rhombohedral Ba₂LaRuO₆ (R-3, rhombohedral) | LAK | computed band-gap energy 1.29 eV
trigonal AGS (AgGaS₂) (P3m1, trigonal), uniaxial strain ∥ [11-20]: +1.5% | HSE06 hybrid DFT | computed band-gap energy 1.68 eV [experiment: unstrained AgGaS2 (phase not stated): band gap 2.7 eV (direct)]
orthorhombic Ag₄In₃Sb (Cmmm, orthorhombic) | HSE06 hybrid DFT | computed band-gap energy 0.00 eV
trigonal NiAgPd₂Au₂ (P3m1, trigonal), at the lattice parameters of NiAgPd₂In₂ | r2SCAN meta-GGA | computed band-gap energy 0.00 eV
tetragonal Hf₃Ga₂ (P4/mbm, tetragonal), at the lattice parameters of Hf₃Si₂ | HSE06 hybrid DFT | computed band-gap energy 0.00 eV
tetragonal WCo₂Ni (P4/mmm, tetragonal), uniaxial strain ∥ [001]: +1.2% | DFT (PBEsol) | computed band-gap energy 0.00 eV
Na2O (P42/mnm) | MN15-L | computed band-gap energy 1.14 eV
rhombohedral Fe₂Sb₃ (R-3c, rhombohedral), -0.75% isotropic strain within the (0001) plane | r2SCAN+rVV10 | computed band-gap energy 0.00 eV